magnesium cadmium mercury selenide (MgCd$_{2}$HgSe$_{4}$) [#25] was studied in LDA, where its calculated direct gap E$_{g}$,dir equals 0.287 eV. BaScGaTe4 [P-42m] was studied in HSE06, where its calculated direct gap E$_{g}$,dir equals 2.540 eV. zinc sulfide (ZnS) [#186] (at a pressure of 10 GPa) was studied in HSE06, where its calculated direct gap E$_{g}$,dir equals 3.904 eV. In experiments on ZnS (β, F-43m) at ambient pressure, the band gap is 3.6 eV (0 K). bismuth aluminum oxide (BiAlO$_{3}$) [#161] (at the lattice parameters of InAlO$_{3}$) was studied in CAM-B3LYP+SOC, where its calculated direct gap E$_{g}$,dir equals 6.228 eV. Within vdW-DF3-opt1, PbGe$_{2}$Te$_{3}$ [#8] is found to have a calculated direct gap E$_{g}$,dir of 0.859 eV. Within EV93, barium aluminum oxide (Ba$_{2}$Al$_{2}$O$_{5}$) [#12] is found to have a calculated direct gap E$_{g}$,dir of 4.596 eV. Within PBEsol, In$_{2}$Ag$_{2}$TeS$_{3}$ [#5] (at the lattice parameters of Ag$_{2}$Ga$_{2}$TeS$_{3}$) is found to have a calculated direct gap E$_{g}$,dir of 0.513 eV. Within HSE06, lithium lutetium niobium oxide (LiLu$_{2}$NbO$_{6}$) [#146] (at the lattice parameters of LiSc$_{2}$NbO$_{6}$) is found to have a calculated direct gap E$_{g}$,dir of 5.559 eV. rubidium potassium thallium iodide (Rb$_{2}$KTlI$_{4}$) [#10] (uniaxial [100] strain of +2.4%, laterally clamped) was studied in DD-r2SCANH, where its calculated direct gap E$_{g}$,dir equals 5.654 eV. Within PBEsol, CaAl2C2 [P-3m1] (-1.2% biaxial strain in the (0001) plane) is found to have a calculated direct gap E$_{g}$,dir of 1.872 eV. sodium gallium tin oxide (NaGaSnO$_{4}$) [#82] (at the lattice parameters of NaGaGeO$_{4}$) was studied in MS1, where its calculated direct gap E$_{g}$,dir equals 2.793 eV. barium lanthanum bismuth oxide (Ba$_{2}$LaBiO$_{6}$) [#225] was studied in revM06, where its calculated direct gap E$_{g}$,dir equals 6.235 eV. Experiment gives Ba2LaBiO6 (monoclinic double perovskite, C2/m) an optical gap of 1.77 eV (powder, diffuse reflectance). Within SOGGA11-X, GaBAs$_{2}$ [#160] is found to have a calculated direct gap E$_{g}$,dir of 2.765 eV. Al$_{6}$PSb$_{5}$ [#25] was studied in HISS, where its calculated direct gap E$_{g}$,dir equals 1.559 eV. Within r2SCAN, corundum-type In2O3 [R-3c] (+1.5% biaxial strain in the (11-20) plane) is found to have a calculated direct gap E$_{g}$,dir of 1.691 eV. As measured, unstrained In2O3 (cubic, Ia-3) has a band gap of 2.8 eV (direct). Within HSE06, Li$_{10}$N$_{3}$Br [#187] ((0001) in-plane biaxial strain of -1%) is found to have a calculated direct gap E$_{g}$,dir of 2.828 eV, an energy relative to the unstrained structure of 1.376 meV per atom and a mean in-plane normal stress in the tension-positive convention of -1.347 GPa. Within HSE06, HgMg$_{4}$S$_{2}$Se$_{3}$ [#160] (+1.2% [11$\bar{2}$0]/[0001] shear strain) is found to have a calculated direct gap E$_{g}$,dir of 1.690 eV, an energy relative to the unstrained structure of 0.183 meV per atom and a shear stress σ$_{s}$ of 0.192 GPa. Zn$_{3}$BeSeTe$_{3}$ [#25] was studied in r2SCAN+rVV10, where its calculated direct gap E$_{g}$,dir equals 1.820 eV. Within HSE06+D3(BJ), MgAu2F8 [C2/m] (-4.5% biaxial strain in the (001) plane) is found to have a calculated direct gap E$_{g}$,dir of 4.217 eV, an energy relative to the unstrained structure of 28.17 meV per atom and a mean in-plane normal stress in the tension-positive convention of -8.044 GPa. MgPb2Se3 [P-3m1] (+2.4% biaxial strain in the (0001) plane, other dimensions held) was studied in B3LYP, where its calculated direct gap E$_{g}$,dir equals 1.542 eV. ordered Ge$_{0.75}$Si$_{0.25}$ [#160] ((0001) in-plane biaxial strain of +1%) was studied in rMS-RPBEl, where its calculated direct gap E$_{g}$,dir equals 0.364 eV. scandium gallium aluminum nitride (Sc$_{3}$GaAlN$_{5}$) [#160] (uniaxial [0001] strain of +3%, laterally clamped) was studied in HSEsol, where its calculated direct gap E$_{g}$,dir equals 3.409 eV. Within PBEsol, scandium silver telluride (ScAgTe$_{2}$) [#160] (remark: doubtful: the gap is so narrow that the bands may be crossed or inverted) is found to have a calculated direct gap E$_{g}$,dir of 0.861 eV. Within EV93, ordered In$_{0.25}$Al$_{0.75}$N [#6] is found to have a calculated direct gap E$_{g}$,dir of 2.383 eV. Within r2SCAN, Nb$_{3}$TaN$_{4}$O$_{4}$ [#8] is found to have a calculated direct gap E$_{g}$,dir of 2.328 eV. Within RS-DDH, Al6P5As [P-4m2] (+1.6% uniaxial strain along [001], other dimensions held) is found to have a calculated direct gap E$_{g}$,dir of 2.248 eV. Within HISS, Pb2Cd2S3Te [Pm] (+4.5% uniaxial strain along [010]) is found to have a calculated direct gap E$_{g}$,dir of 2.451 eV, an energy relative to the unstrained structure of 6.848 meV per atom and a stress along the uniaxial loading direction (positive for tension) of 1.596 GPa. Within LDA, Bi$_{2}$S$_{2}$Se [#71] is found to have a calculated direct gap E$_{g}$,dir of 0.724 eV. Within HSE06, GeSi$_{5}$ [#44] is found to have a calculated direct gap E$_{g}$,dir of 1.612 eV. rubidium potassium lithium selenide (RbKLi$_{2}$Se$_{2}$) [#99] (at the lattice parameters of RbKLi$_{2}$S$_{2}$) was studied in HSE06, where its calculated direct gap E$_{g}$,dir equals 3.960 eV. Within HISS, CH$_{4}$ [#15] (at a pressure of 8 GPa) is found to have a calculated direct gap E$_{g}$,dir of 10.89 eV. Within rev-vdW-DF2, Ba6Cu2AuBi3 [Immm] is found to have a calculated direct gap E$_{g}$,dir of 0.578 eV.